First-principles data

We ran HSE12s on BaMgAg2V2O8 (P-3) and found that its second-order elastic constant C13 is 56.84 GPa, its second-order elastic constant C33 is 120.9 GPa, its second-order elastic constant C44 is 35.38 GPa, its Poisson's ratio (Voigt–Reuss–Hill average) is 0.318, its longitudinal sound velocity v_l (polycrystalline) is 5.102 km/s and its isotropic aggregate V_S is 2.637 km/s.
When tetragonal MgHgSn₂As₄ (I4̄) is calculated with PET-OMat-S (machine-learned potential), the mean atomic volume is 29 Å3/atom.
We ran r2SCAN on NaAg3Br3I (Cm) and found that its electron effective mass m* is 0.29 m_0.
When cubic tetracobalt nitride (Pm3̄m) ((111)-plane biaxial strain: +3%, cell clamped out of plane) is calculated with AM05, the net magnetic moment μ is 1.3 μB/atom.
When tetragonal Ag₃TiAl₄ (P4/mmm) is calculated with r2SCAN, the ρ is 6.123 g/cm^3, the average nearest-neighbor distance ⟨d_NN⟩ is 2.821 Å, the cell parameter a is 2.879 Å, the cell parameter along the c axis is 15.68 Å and the average distance from the Ti site to its 8 nearest neighbors is 2.803 Å.
When Sn2Ge4SiC (Fmm2) (+2.4% uniaxial strain along [001]) is calculated with PBEsol, the DOS within ~0.2 eV of E_F is 0.065 states/eV per atom, the strain energy per atom is 3.470 meV/atom and the uniaxial stress (tension positive) is 2.151 GPa.
When cubic Rb₂AgAlBr₆ (Fm3̄m) is calculated with r2SCAN, the lowest optical phonon frequency at Γ (imaginary shown as negative) is -25.06 cm⁻¹, the average ε_∞ is 3.549, the static refractive index n(0) averaged over directions is 1.884 and the extraordinary minus ordinary refractive index is 0.000.
We ran SevenNet-l3i5 (machine-learned potential) on tetragonal CuAg₂SnTe₄ (I4̄2m) and found that its compression modulus is 38 GPa.
When monoclinic Na₂Se₅ (C2/m) is calculated with SevenNet-l3i5 (machine-learned potential), the mean atomic volume is 26 Å3/atom.
We ran HSE06 on tetragonal VTaAl₆ (P4/mmm) (remark: doubtful: it includes the strain energy of another functional's geometry) and found that its E_f is -0.4 eV per atom.
We ran SevenNet-l3i5 (machine-learned potential) on cubic CaIr₃B (Pm3̄m) and found that its Hill shear modulus is 45.87 GPa, its E_VRH is 126.8 GPa, its Poisson's ratio (Voigt–Reuss–Hill average) is 0.382, its longitudinal sound velocity v_l (polycrystalline) is 4.181 km/s, its isotropic aggregate V_S is 1.829 km/s and its Debye temperature Θ_D from the average sound velocity is 248.2 K.
When HfTaAl (Ima2) is calculated with r2SCAN, the mean atomic volume is 18 Å3/atom.
We ran HSE06 on orthorhombic K₃CuO₂ (Ibam) and found that its computed E_g (direct) is 2.964 eV.
When monoclinic GeCdSn₂SbAs₃ (Cm) is calculated with PBEsol, the DOS within ~0.2 eV of E_F is 0.300 states/eV per atom.
We ran PBEsol on monoclinic Sc₆Cr₂InS₃ (C2/m) (remark: not the ground state) and found that its E_f is -0.8 eV per atom.
When cubic ScAuGe (F4̄3m) is calculated with PET-OMat-S (machine-learned potential), the κ_l,avg (300 K) is 11.38 W m-1 K-1 and the orientation-averaged phonon thermal conductivity at 300 K for isotopically pure material is 11.44 W m-1 K-1.